Simulation summary

Crystal & Theory & Remark & Result \\
\hline
HN(CH3)2(ads) → N(CH3)2(ads) + H(ads) on Si-terminated Mo3Si(110) & harmonic transition-state theory on rev-vdW-DF2 & this method missed its lab check on barriers & log10 of the forward rate coefficient in s⁻¹ at 200 °C 3.7; log10 of the forward rate coefficient in s⁻¹ at 300 °C 5.4; log10 of the forward rate coefficient in s⁻¹ at 400 °C 6.6; log10 of the reverse reaction rate per site in s⁻¹ at unit coverages and 300 °C 6.3; reactive sticking coefficient at 300 °C (log10) -2.0 \\
cyclo[CCCH2CH2CCCH2CH](ads) → CCH2CH2CCCH2CHC(ads) on Ir(111) & harmonic transition-state theory on optB88-vdW//rev-vdW-DF2 & the same calculation in rev-vdW-DF2 missed its lab check on barriers & log10 of the forward rate coefficient in s⁻¹ at 200 °C 2.3; log10 of the forward rate coefficient in s⁻¹ at 300 °C 4.3; log10 of the forward rate coefficient in s⁻¹ at 400 °C 5.6; log₁₀ of the backward rate constant kb (s⁻¹) at 300 °C -3.1 \\